bare RuAl(110), S atom (in C2H5S; bonded to C, and to 2 Ru of the surface) of reacted EtSH (split into C2H5S (on Ru) and H (on Ru)), coverage 1.00 per nm² by r2SCAN on r2SCAN+rVV10 geometries (remark: other products may be lower) -> ground-state QTAIM charge of S -0.33 e, q_Bader(S) with the core hole (hole charge included) -0.35 e, ΔN_Bader of the adsorbate (core-hole state minus ground state, overestimates charge transfer) 0.81